PBEsol run on chalcopyrite magnesium silicon phosphide (space group I-42d, No. 122), carriers: holes, per-atom: 0.1 finished: superconducting transition temperature at a doping of 0.1 holes per atom = 5.0 K, superconducting transition temperature from anisotropic theory with 0.1 holes per atom = 5.8 K, EPC constant λ for p-type doping of 0.1 holes/atom = 0.68, Allen–Dynes logarithmic average frequency (0.1 holes/atom) = 15.4 meV
PBEsol run on HgZn3Se4 (space group P-43m), carriers: holes, per-atom: 0.1 finished: superconducting transition temperature at a doping of 0.1 holes per atom = 0.0 K, superconducting transition temperature from anisotropic theory with 0.1 holes per atom = 0.0 K, EPC constant λ for p-type doping of 0.1 holes/atom = 0.24, Allen–Dynes logarithmic average frequency (0.1 holes/atom) = 8.9 meV